formula; symmetry; case; functional; remark; result
cubic LuIn3; Pm-3m; -; MACE-MPA-0 (machine-learned potential); without LO-TO splitting; ω_max(Γ) 126 cm-1
monoclinic RuV2NbO8; C2/m; -; vdW-DF-C09; -; E_f -2.5 eV atom⁻¹
cubic SrMg; Pm-3m; -; r²SCAN; -; "N(E) within ~0.2 eV of EF 0.878 states/eV per atom; mean Fermi velocity ⟨vF⟩ 5.217 10⁵ m/s"
tetragonal Li2Ag3; I4/mmm; (001) biaxial strain, ε = +1.6%; r²SCAN; doubtful: the k-mesh, or the interpolation on it, may be too coarse; N(E) within ~0.2 eV of EF 0.266 states/eV per atom